Simulation summary

formula; system; method; remark; E_ad (negative values indicate attraction to the surface) [eV]
ClF3 on clean hexagonal La2O3(0001); adsorbed as the whole molecule, 0.83 per square nanometre; ωB97M-V//r2SCAN+rVV10; "not checked against measurements; at best metastable, as a reacted form is lower in r2SCAN+rVV10"; -1.43